- gas-phase ion-pair formation e⁻ + CH2=NH → CH2⁺ + NH⁻ + e⁻, parent molecule: methanimine: B2GP-PLYP-D3(BJ)//ωB97X-D3(BJ) (remark: not checked against measurements) 0 K thermochemical limit for the reaction 16.61 eV
- gas-phase dissociative ionization e⁻ + Co(acac)2 → Co(acac)⁺ + acac + 2 e⁻, acac: acetylacetonato: PBE0-D3(BJ)//ωB97X-D3(BJ) (remark: not checked against measurements) 0 K thermochemical limit for the reaction 11.05 eV
- production of CHF2⁻ plus CF3 by dissociative attachment of a free electron to vapor-phase C2HF5, parent molecule: pentafluoroethane: B2GP-PLYP-D3(BJ)//ωB97X-D3(BJ) (remark: not checked against measurements) 0 K thermochemical limit for the reaction 3.34 eV
- the gas-phase dissociative ionization e⁻ + Ta(NH2) → Ta + NH2⁺ + 2 e⁻: ωB97M-V//ωB97X-D3(BJ) (remark: not checked against measurements; an atom's spin-orbit lowering may be too small) 0 K thermochemical limit for the reaction 14.96 eV
- gas-phase ion-pair formation e⁻ + ZnMe(OMe) → ZnMe⁺ + OCH3⁻ + e⁻: CCSD(T)//ωB97X-D3(BJ) (remark: not checked against measurements) 0 K thermochemical limit for the reaction 9.59 eV
- electron-impact fragmentation of PtO(OH) gas into the cation Pt(OH)⁺ and the atomic anion O⁻: PBE0-D3(BJ)//ωB97X-D3(BJ) (remark: not checked against measurements) 0 K thermochemical limit for the reaction 12.09 eV
- the gas-phase ion-pair formation e⁻ + TaFCl3 → TaFCl2⁺ + Cl⁻ + e⁻: B2GP-PLYP-D3(BJ)//ωB97X-D3(BJ) (remark: not checked against measurements) 0 K thermochemical limit for the reaction 8.49 eV
- gas-phase electron-impact dissociative ionization e + Nb(OH)4 → Nb(OH)3⁺ + OH + 2e: PBE0-D3(BJ)//ωB97X-D3(BJ) (remark: not checked against measurements) 0 K thermochemical limit for the reaction 10.70 eV
- the gas-phase ion-pair formation e⁻ + SnCl2(OMe) → SnCl2⁻ + OCH3⁺ (rearranged) + e⁻: CCSD(T)//ωB97X-D3(BJ) (remark: not checked against measurements) 0 K thermochemical limit for the reaction 6.91 eV
- the gas-phase dissociative ionization e⁻ + SbHF → SbH + F⁺ + 2 e⁻: B2GP-PLYP-D3(BJ)//ωB97X-D3(BJ) (remark: not checked against measurements) 0 K thermochemical limit for the reaction 21.55 eV
- the gas-phase dissociative electron attachment e⁻ + Ga(NEt2)3 → Ga(NEt2)2⁻ + NEt2: ωB97M-V//ωB97X-D3(BJ) (remark: not checked against measurements) 0 K thermochemical limit for the reaction 1.53 eV
- dissociative electron attachment to gas-phase ReH2 yielding H⁻ and ReH: ωB97M-V//ωB97X-D3(BJ) (remark: not checked against measurements; a ground state's spin is unsure) 0 K thermochemical limit for the reaction 1.72 eV
- the gas-phase dissociative ionization e⁻ + SeH(iPr) → Se(iPr)⁺ + H + 2 e⁻: B2GP-PLYP-D3(BJ)//ωB97X-D3(BJ) (remark: not checked against measurements) 0 K thermochemical limit for the reaction 11.62 eV
- electron-impact fragmentation of RuHF3 gas into the cation RuHF2⁺ and the atomic anion F⁻: B2GP-PLYP-D3(BJ)//ωB97X-D3(BJ) (remark: not checked against measurements; a ground state's spin is unsure) 0 K thermochemical limit for the reaction 10.33 eV
- the gas-phase dissociative ionization e⁻ + ZnCl2(OH2) → ZnCl2 + H2O⁺ + 2 e⁻: PBE0-D3(BJ)//ωB97X-D3(BJ) (remark: not checked against measurements) 0 K thermochemical limit for the reaction 12.93 eV
- electron-impact fragmentation of SnO(OH) gas into the cation Sn(OH)⁺ and the atomic anion O⁻: PBE0-D3(BJ)//ωB97X-D3(BJ) (remark: not checked against measurements) 0 K thermochemical limit for the reaction 8.88 eV
- gas-phase dissociative electron attachment e⁻ + RuCp(SiH3)(CO) → Ru(SiH3)(CO) + Cp⁻: B2GP-PLYP-D3(BJ)//ωB97X-D3(BJ) (remark: not checked against measurements) 0 K thermochemical limit for the reaction 2.84 eV
- dissociative ionization of gaseous TiCl4(AsH3) by electron impact to give TiCl4 + AsH3⁺ + 2 e⁻: PBE0-D3(BJ)//ωB97X-D3(BJ) (remark: not checked against measurements) 0 K thermochemical limit for the reaction 9.81 eV
- dissociative electron attachment to gas-phase RuO2I2 yielding I⁻ and RuO2I: CCSD(T)//ωB97X-D3(BJ) (remark: not checked against measurements; some of this molecule's thresholds have a large triples correction) 0 K thermochemical limit for the reaction -1.37 eV
- gas-phase dissociative ionization e⁻ + GeMe2Cl2 → GeMe2Cl⁺ + Cl + 2 e⁻: PBE0-D3(BJ)//ωB97X-D3(BJ) (remark: not checked against measurements) 0 K thermochemical limit for the reaction 11.15 eV
- the gas-phase dissociative ionization e⁻ + CF3COMe → CF3CO⁺ + CH3 + 2 e⁻, parent molecule: 1,1,1-trifluoroacetone: r2SCAN-D4//ωB97X-D3(BJ) 0 K thermochemical limit for the reaction 12.27 eV
- gas-phase dissociative electron attachment e⁻ + MoCp(CO)2(NO) → Mo(CO)2(NO)⁻ + Cp: PBE0-D3(BJ)//ωB97X-D3(BJ) (remark: not checked against measurements) 0 K thermochemical limit for the reaction 3.28 eV
- gas-phase ion-pair formation e⁻ + SiCl2(thf) → SiCl(thf)⁺ + Cl⁻ + e⁻, thf: tetrahydrofuran: B2GP-PLYP-D3(BJ)//ωB97X-D3(BJ) (remark: not checked against measurements) 0 K thermochemical limit for the reaction 6.43 eV
- the gas-phase dissociative ionization e⁻ + C3F3 → CF2 + C2F⁺ + 2 e⁻, parent molecule: trifluoropropargyl radical: PBE0-D3(BJ)//ωB97X-D3(BJ) (remark: not checked against measurements) 0 K thermochemical limit for the reaction 15.51 eV
- O⁺ fragment ion production via e⁻ + WO2H2 → W(O)H2 + O⁺ + 2e⁻ in the gas phase: ωB97M-V//ωB97X-D3(BJ) (remark: not checked against measurements) 0 K thermochemical limit for the reaction 21.09 eV
- gas-phase dissociative ionization e⁻ + WCl5(SMe2) → WCl5⁺ + Me2S + 2 e⁻: B2GP-PLYP-D3(BJ)//ωB97X-D3(BJ) (remark: not checked against measurements) 0 K thermochemical limit for the reaction 9.54 eV
- electron-impact fragmentation of HfBr3 gas into the cation HfBr2⁺ and the atomic anion Br⁻: CCSD(T)//ωB97X-D3(BJ) (remark: not checked against measurements) 0 K thermochemical limit for the reaction 8.66 eV
- gas-phase ion-pair formation e⁻ + SiMe3(OMe) → SiMe2(OMe)⁺ + CH3⁻ + e⁻: r2SCAN-D4//ωB97X-D3(BJ) (remark: not checked against measurements) 0 K thermochemical limit for the reaction 9.86 eV
- dissociative electron attachment to gas-phase ScCl3 yielding Cl⁻ and ScCl2: PBE0-D3(BJ)//ωB97X-D3(BJ) (remark: not checked against measurements) 0 K thermochemical limit for the reaction 1.68 eV
- the gas-phase dissociative ionization e⁻ + AlCl3 → AlCl2 + Cl⁺ + 2 e⁻: PBE0-D3(BJ)//ωB97X-D3(BJ) (remark: not checked against measurements) 0 K thermochemical limit for the reaction 17.78 eV
- the gas-phase dissociative ionization e⁻ + SnMe(NMe2)3 → SnMe(NMe2)2⁺ + NMe2 + 2 e⁻: B2GP-PLYP-D3(BJ)//ωB97X-D3(BJ) (remark: not checked against measurements) 0 K thermochemical limit for the reaction 8.53 eV
- the gas-phase ion-pair formation e⁻ + WCp(CO)2(NO) → WCp(CO)2⁺ + NO⁻ + e⁻: PBE0-D3(BJ)//ωB97X-D3(BJ) (remark: not checked against measurements; a ground state's spin is unsure) 0 K thermochemical limit for the reaction 10.86 eV